1. magnesium volume diffusion in crystalline fcc iridium: RPBE (remark: the same calculation in r2SCAN missed its lab check) E_m(Mg_Ir–V_Ir) 2.46 eV